DFT results

With GGA-PBEsol, we obtain for a Ni4Fe3(010) slab (Immm) (film thickness 8.8 Å) a surface energy of 2.85 J/m².
With r²SCAN, we obtain for a NiRbBr3(10-10) slab (P63/mmc) (film thickness 12.5 Å) (remark: not the ground state) a surface energy of 0.11 J/m².
With GGA-PBEsol, we obtain for a V3SrO8(100) slab (C2/m) (film thickness 12.9 Å) a surface energy of 1.08 J/m².
Calculations on an AlMn5Nb4(110) slab (P4/mmm) (film thickness 4.3 Å) with HSE (remark: doubtful: it includes the strain energy of another functional's geometry) yield a surface energy of 1.39 J/m².
With HSE, we obtain for a HgCd4Te5(100) slab (I-4m2) (film thickness 6.9 Å) a surface energy of 0.23 J/m².
Calculations on a PdV4(010) slab (Fmmm) (film thickness 6.4 Å) with GGA-PBEsol yield a surface energy of 2.48 J/m².
Calculations on a Sn2Ag4Ba3(001) slab (C2/m) (film thickness 9.3 Å) with HSE (remark: doubtful: it includes the strain energy of another functional's geometry) yield a surface energy of 0.44 J/m².
Calculations on a La5PAs4(010) slab (Immm) (film thickness 12.2 Å) with vdW-DF3-opt1 (remark: doubtful: it includes the strain energy of another functional's geometry) yield a surface energy of 0.76 J/m².
With r²SCAN, we obtain for an Al5Zn2Ba(100) slab (Immm) (film thickness 10.6 Å) a surface energy of 0.69 J/m².
Calculations on a Ti3Zr2C5(010) slab (Immm) (film thickness 8.9 Å) with GGA-PBEsol yield a surface energy of 1.73 J/m².
Calculations on a Rh8Nb(001) slab (I4/mmm) (film thickness 7.6 Å) with r²SCAN+rVV10 yield a surface energy of 3.11 J/m².
With GGA-PBEsol, we obtain for an AlRh2Ti(100) slab (I4/mmm) (film thickness 4.1 Å) a surface energy of 2.32 J/m².
Calculations on a CrNaSe2(11-20) slab (R3m) (film thickness 3.7 Å) with GGA-PBEsol yield a surface energy of 0.50 J/m².
Calculations on a GaZnAu2Sr(100) slab (I-4m2) (film thickness 10.7 Å) with HSE (remark: doubtful: it includes the strain energy of another functional's geometry) yield a surface energy of 0.86 J/m².
Calculations on a Mo13W2(110) slab (P-1) (film thickness 8.4 Å) with HISS (remark: doubtful: it includes the strain energy of another functional's geometry) yield a surface energy of 3.94 J/m².
With r²SCAN+D3(BJ)-ATM, we obtain for a NbCuO3(010) slab (P-1) (film thickness 18.0 Å) a surface energy of 0.89 J/m².
With r²SCAN, we obtain for an AlPdZr2(110) slab (P4/mmm) (film thickness 4.2 Å) a surface energy of 1.63 J/m².
Calculations on the (110) surface of PtPS (P213) (8.2 Å film) with r²SCAN yield a surface energy of 0.69 J/m².
With PET-OMAD-S (machine-learned potential), we obtain for an Ir3Nb2Mg(110) slab (P4/mmm) (film thickness 8.2 Å) a surface energy of 2.46 J/m².
With optB88-vdW, we obtain for a SnCdK2S4(001) slab (I-42m) (film thickness 13.4 Å) (remark: doubtful: it includes the strain energy of another functional's geometry) a surface energy of 0.87 J/m².
With HSE, we obtain for a PbSr3Te4(110) slab (P4/mmm) (film thickness 16.4 Å) a surface energy of 0.27 J/m².
Calculations on a Ni4CoFe5(110) slab (P4/mmm) (film thickness 3.5 Å) with GGA-PBEsol yield a surface energy of 2.74 J/m².
Calculations on the (10-10) surface of Rb3K2AgSb2 (R-3m) (8.7 Å film) with MS-B86bl (remark: doubtful: it includes the strain energy of another functional's geometry) yield a surface energy of 0.28 J/m².
With DFT-LDA, we obtain for an InPd2Sb(100) slab (P21/c) (film thickness 7.9 Å) (remark: doubtful: it includes the strain energy of another functional's geometry) a surface energy of 1.32 J/m².